Simulation summary

MACE-MPA-0 (machine-learned potential) predicts that Y4Ag4TeSe7 (space group No. 156) (remark: doubtful: the cell and its end members may not have kept one structure) has a ΔE_mix vs. P-3m1 YAgSe2 and P-3m1 YAgTe2 of 4.645 meV/atom.